Calculated properties

According to r2SCAN, F1 Na1 O4 P1 Y1 (C2/m, no. 12) has an incompressibility of 114 GPa. According to r2SCAN, C4 Rh1 Sc3 (C2/m, no. 12) has an incompressibility of 190 GPa. At the r2SCAN level, Ge4 Nb5 (Pnma, no. 62) shows an incompressibility of 178 GPa. According to r2SCAN, DyCuAl3 (I4mm) has an incompressibility of 96 GPa.